dissociation of Al(CH3CH(CH2)CH3)2(Me-amd)* into Al(CH3CH(CH2)CH3)2* and Me-amd* on Al/Rh-terminated RhAl(110), Me-amd: N,N'-dimethylacetamidinate by harmonic transition-state theory on r2SCAN+rVV10//rev-vdW-DF2 (remark: the same calculation in rev-vdW-DF2 missed its lab check on barriers) → log10 of the forward rate constant in s⁻¹ at 200 °C 10.9, log10 of the forward rate constant in s⁻¹ at 300 °C 11.3, log10 of the forward rate constant in s⁻¹ at 400 °C 11.6, common logarithm of the rate constant of the back reaction in s⁻¹ per site, at 300 °C and unit coverages 7.9, log10 of the reactive sticking coefficient at 300 °C 0.0
surface reaction hfac(ads) + H2O(ads) → Hhfac(ads) + OH(ads) on Cu(111), Hhfac: hexafluoroacetylacetone (enol), hfac: hexafluoroacetylacetonate by r2SCAN+rVV10//rev-vdW-DF2 (remark: the same calculation in rev-vdW-DF2 missed its lab check; a lower minimum lies just before the saddle) → activation energy relative to the separately adsorbed reactants 0.30 eV
gas-phase reaction MgCp(hmds) → MgCp + hmds, hmds: bis(trimethylsilyl)amido by PBE0-D3(BJ) → d_reactant(Mg-N), leaving ligand 1.924 Å, total Mayer-Wiberg bond order to the leaving ligand 0.35, relaxed stretching force constant of the bond being broken 227 N/m, QTAIM charge of the leaving ligand in the reactant -0.86 e, electronic dissociation energy to frozen fragments 402 kJ/mol
amorphous indium gallium zinc oxide with an atomic ratio of In:Ga:Zn = 1:1:4, Zn atom (neighbours O at 1.91, 2.03 and 2.13 Å; H at 1.63 Å; nearest metal Zn at 2.93 Å; 1.63 Å from the defect) at interstitial H (charge -1; as H on metal; nearest metals Zn at 1.6 Å, Zn at 2.0 Å, Zn at 2.5 Å, Zn at 2.7 Å and Zn at 3.1 Å) by r2SCAN ΔSCF (remark: not checked against measurements; a learned potential made the glass; usually not the lowest form at this charge; without the cell's charged background, about 0.2 eV higher per unit of positive charge) → ΔBE(Zn 2p) relative to the Zn mean in the defect-free film 0.05 eV